DFT results

DFT-LDA run on wurtzite AlN with Y on 33.3% of the cation sites, (0001) film at -1% biaxial strain, one quasi-random Al32Y16N48 cell, single domain (remark: not checked against measurements) finished: piezoelectric constant e33 = 2.09 C/m², piezoelectric constant e31 = -0.90 C/m², piezoelectric constant e15 = -0.54 C/m², piezoelectric constant e31,f of a clamped film = -2.10 C/m²